First-principles data

Calculations on a (112)-oriented N2TiZn surface (space group I-42d) with r²SCAN yield a specific surface energy of 2.01 J/m².
With r²SCAN, we obtain for a (10-11)-oriented Al6Cu3Lu2Zn8 surface (space group R-3m) a specific surface energy of 1.22 J/m².
With r²SCAN, we obtain for a (001)-oriented Al2FeSi surface (space group P4_2/mnm) a specific surface energy of 1.61 J/m².
With r²SCAN, we obtain for a (213)-oriented Sb2TiZn surface (space group I-42d) (remark: may be polar) a specific surface energy of 0.21 J/m².
Calculations on a (1-30)-oriented F6SnTi surface (space group P1) with r²SCAN yield a specific surface energy of 0.17 J/m².
Calculations on a (0001)-oriented Be4Ge4Hf3Sc surface (space group P-3m1) with GGA-PBEsol yield a specific surface energy of 2.09 J/m².
With r²SCAN+U, we obtain for a (103)-oriented CuOTl surface (space group I-4m2) (remark: may be polar) a specific surface energy of 0.33 J/m².
Calculations on a (210)-oriented Ba4Nb3O12Sc surface (space group Im-3m) with r²SCAN yield a specific surface energy of 1.33 J/m².
With r²SCAN, we obtain for a (110)-oriented Al8BeO16Zn3 surface (space group P-4m2) a specific surface energy of 1.68 J/m².
With r²SCAN+rVV10, we obtain for a (102)-oriented Ag2MgTe2 surface (space group P4_2/nmc) a specific surface energy of 0.30 J/m².
With GGA-PBEsol, we obtain for a (10-10)-oriented BaBe5 surface (space group P6/mmm) (remark: perhaps lowered by a distortion) a specific surface energy of 0.37 J/m².
With r²SCAN, we obtain for a (100)-oriented MgO5Zr2 surface (space group Cmcm) a specific surface energy of 1.04 J/m².
With r²SCAN, we obtain for a (11-20)-oriented MoN3V2 surface (space group P-62m) a specific surface energy of 2.76 J/m².
With r²SCAN, we obtain for a (11-2)-oriented O12Y4Zr3 surface (space group C2/m) a specific surface energy of 0.92 J/m².
With r²SCAN+rVV10, we obtain for a (0001)-oriented Bi2S2Se surface (space group R-3m) a specific surface energy of 0.14 J/m².
Calculations on a (10-10)-oriented Bi6IrO12 surface (space group R-3) with r²SCAN yield a specific surface energy of 0.37 J/m².
With r²SCAN+rVV10, we obtain for a (0001)-oriented PtS4Se4Sn3 surface (space group P-3m1) a specific surface energy of 0.14 J/m².
Calculations on a (010)-oriented Bi15O24Y surface (space group Pm) with r²SCAN yield a specific surface energy of 0.37 J/m².
With r²SCAN+rVV10, we obtain for a (10-11)-oriented ITe4 surface (space group R-3m) (remark: perhaps lowered by a distortion) a specific surface energy of 0.23 J/m².
With r²SCAN, we obtain for the (10-11) surface of CaLa3Rh8 (space group R3m) a specific surface energy of 1.60 J/m².
Calculations on a (102)-oriented BiInSe2 surface (space group P4/mmm) with r²SCAN+rVV10 yield a specific surface energy of 0.24 J/m².
With r²SCAN, we obtain for the (111) surface of YMnCo4 (space group F-43m) a specific surface energy of 1.90 J/m².
Calculations on a (30-31)-oriented Co3Ni surface (space group P6_3/mmc) with r²SCAN yield a specific surface energy of 2.60 J/m².
Calculations on a (102)-oriented BiGa4Sb3 surface (space group I-42m) with r²SCAN yield a specific surface energy of 0.52 J/m².